When Sb$_2$SSe$_2$ (C2/m, #12) is calculated with rVV10, the Voigt–Reuss–Hill shear modulus is 23.30 GPa, the Young's modulus (Voigt–Reuss–Hill average) is 58.50 GPa and the Poisson's ratio (Voigt–Reuss–Hill average) is 0.256.